HSE06 run on monoclinic IrP₂(010) surface (No. 14), 11.6 Å thick layer finished: electron affinity = 4.94 eV
PBEsol run on tetragonal Y₂Pd₃ZnSi₄ (No. 115), Fe on the Pd site (5-fold site), 1/12 substitution finished: substitution energy = 0.40 eV
r2SCAN run on CuSnBi (F-43m), Al substituting for Sn, 1 in 8 finished: calculated gap between filled and empty levels = 0.000 eV
HSE06 run on tetragonal Y₄SiSb₂ (No. 122), Hf on the Y site, 1/16 substitution finished: substitution energy = 1.32 eV